Computed values

ScRu$_{2}$Ga (space group Fm$\bar{3}$m, cubic), on the lattice of ScCu2Ga by HISS => density of states within about 0.2 eV of the Fermi energy 0.669 states/eV per atom, ⟨v$_{F}$⟩ 5.524 10⁵ m/s